Ga dangling bond (backed by three N) with Si in place of the Ga near the interface of SiO2 on the polar faces of GaN, 0.7 Å deep in GaN, interface 1, Ga-face (0001) GaN/SiO2
functional: HISS
remark: one site in one model; the same calculation in HSE06 missed its lab check
transition level above valence band of GaN (+2/+1): 2.33 eV
transition level above valence band of GaN (+1/0): 3.49 eV

interstitial H in the near-interface region of a pseudomorphic Al0.25Ga0.75N/GaN(0001) heterostructure, 5.0 Å into the Al0.25Ga0.75N from interface 1, the Ga face, (0001), of GaN against Al0.25Ga0.75N, bonded to 1 Ga + 1 N at charge +1, bonded to 1 Al + 2 Ga at charge -1
functional: TASK
remark: one site in one model; a metastable level in HSE06; the same calculation in HSE06 missed its lab check
transition level above valence band of GaN (0/-1): 1.41 eV